Compound	Symmetry	Method	Result
U3O7S	Pm	r²SCAN+U	magnetization M 0.00 Bohr magnetons per atom
CrF5	P2_1	r²SCAN+U+rVV10	bulk-to-shear modulus ratio 1.45; longitudinal acoustic velocity 2.98 km/s; vt 1.78 km/s; Debye sound velocity vD 1.97 km/s; T_Debye 252 K; minimum lattice thermal conductivity κ_min 0.67 W m⁻¹ K⁻¹
TbTm3(PO4)4	Cm	DFT-r2SCAN	electron density-of-states effective mass 3.5 m₀; electron effective density of states (Nc) at 300 K 1.6e+20 per cm³; energy separation to the next conduction band 0.09 eV; hole eff. mass 3.1 m₀; density-of-states mass md* for holes 4.1 m₀; valence-band effective DOS at 300 K 2.1e+20 per cm³
ZrMn2C2	P-3m1	DFT-r2SCAN	absorption cross section per unit volume of a small sphere in water from 400 to 700 nm 17 μm²/μm³; absorption cross section per unit volume of a small sphere in water from 700 to 1350 nm 5.7 μm²/μm³
CaNi2Cu10	Fmmm	DFT-r2SCAN	optical dielectric constant (real part, 633 nm) -10; imaginary part of the dielectric function at 633 nm 15
Nb4Ru	C2/m	DFT-r2SCAN	L* 84; CIELAB a* (+ red, − green) 0.00; b* 5; chroma C* 5
SrGa2Sb2O7	R32	DFT-r2SCAN	average Sr Bader charge 1.71 e; average Ga Bader charge 1.93 e; average Sb Bader charge 1.87 e; average O Bader charge -1.33 e
C12H19BiN2O4S	Pc	r²SCAN+rVV10	effective mass of electrons at an angle of 17° to the crystallographic c axis 3.8 m₀; electron effective mass at 17° from the normal to the bc plane 7.4 m₀; effective electron mass in the b direction 12 m₀